With r²SCAN+D3(BJ), we obtain for PbZn5Se6 (P3m1) (on the lattice of PbZn5S6) a mean electron mass of 0.69 electron masses.

With r2SCAN, we obtain for LiMgPtBi (F-43m, No. 216) a bulk modulus of 83 GPa.

Calculations on MgAl2GeO6 (R3, No. 146) with RPA@r²SCAN yield an energy of formation of -2.89 eV per atom.

Calculations on K2ZnCl2Br2 (I4/mmm) with PBEsol yield a computed smallest direct gap of 2.946 eV.

With TM, we obtain for UFe2Si2 (I4/mmm, No. 139) (biaxial ε∥ = +1.5%, (001) plane) a net moment of 0.24 μB per atom.

With HSE06, we obtain for CeNiSi (P63/mmc, No. 194) a computed band gap of 0.22 eV.

With r2SCAN, we obtain for 4H-SiC a shear modulus (Hill average) of 203.7 GPa, a Young's modulus (Hill average) of 470.7 GPa, an elastic constant C11 of 527.9 GPa, an elastic constant C12 of 108.6 GPa and an elastic constant C13 of 49.37 GPa. As measured, it has a Young's modulus of 440 GPa (4-layer polytype, ceramic, mixed 4H/6H, powder with 0.22 wt% O, 3.19 g/cm3), a C11 of 502 GPa (hexagonal (4H, 6H), single crystal, one value given for both 4H and 6H), a C12 of 95 GPa (hexagonal (4H, 6H), single crystal, one value given for both 4H and 6H) and a C13 of 52 GPa (4H, 300 K). As measured, SiC (phase not stated) has a shear modulus of 181 GPa (sublimed, 3.157 g/cm3).

With TASK, we obtain for α-B (R-3m) a computed smallest direct gap of 2.179 eV. As measured, B (amorphous) has a smallest direct gap of 1.38 eV (film, from spectral dependence of imaginary permittivity, optical constants).